DFT results

crystal	space group	method	result
Ir3MnLa2	R-3m, No. 166	r2SCAN	stiffness matrix element C11 223 GPa; stiffness matrix element C12 86.4 GPa; stiffness matrix element C13 108 GPa; stiffness matrix element C33 247 GPa; stiffness matrix element C44 26.8 GPa; stiffness matrix element C14 3.5 GPa
Al2(SO4)(OH)3Cl·6H2O	C2/c	r2SCAN+SOC	valence-band spin-splitting energy 0.00 meV; k-linear spin-splitting coefficient of the valence band 0.00 eV Å; conduction-band spin splitting Δc 0.00 meV; coefficient α of the linear-in-k spin splitting in the conduction band 0.00 eV Å